Simulation summary

We ran HSE on Zr substituting for Si in a-HfSiO (atomic ratio Hf:Si:O = 16.7:16.7:66.7) (mean over sites) (remark: this method failed its lab check; a learned potential made the glass) and found that its transition level above valence band (+1/0) is 0.71 eV and its transition level below conduction band (+1/0) is 5.23 eV.

When Zr on La's site in amorphous La2O3 (mean over sites) is calculated with HSE (remark: this method failed its lab check; a learned potential made the glass; the carrier often lies away from the defect), the transition level above valence band (+1/0) is 4.21 eV, the transition level below conduction band (+1/0) is 0.52 eV, the transition level above valence band (0/-1) is 4.23 eV, the transition level below conduction band (0/-1) is 0.50 eV, the transition level above valence band (+1/-1) is 4.22 eV and the transition level below conduction band (+1/-1) is 0.51 eV.